Computed values

Calculations on Cs2AgRhCl6 (Fm-3m) (on the lattice of Rb2AgRhCl6) with r²SCAN yield a hole mass (harmonic mean over directions) of 2.983 m_e.

With GAM, we obtain for AuBiCs2 (Cmcm) (under biaxial strain of +1.5% in the (100) plane) a hole mass (harmonic mean over directions) of 1.183 m_e.

Calculations on C26H16O2 (P21/c) (+2% biaxial strain in the (010) plane) with rVV10 yield a hole mass (harmonic mean over directions) of 1.939 m_e, an energy relative to the unstrained cell of 0.360 meV/atom and a mean in-plane stress, positive in tension of 0.344 GPa.

Calculations on AlInSb2 (P-4m2) (under 2 GPa pressure) with GLLB-SC yield a hole mass (harmonic mean over directions) of 0.144 m_e.